First-principles data

[DFT-r2SCAN] Al3PdCo2 in P4/mmm: electronic density of states near the Fermi level (within about 0.2 eV) = 0.297 states/eV per atom
[DFT-PBEsol] ordered Hf0.5Zr0.5As0.5P0.5 in P-3m1, neutral Hf vacancy (VHf), 32-atom host supercell: electronic density of states near the Fermi level (within about 0.4 eV) = 0.365 states/eV per atom